* HfZr2CoNi2Al3 (Amm2), -1% equibiaxial strain in (001): SOGGA cell volume per atom 15.2 Å^3/atom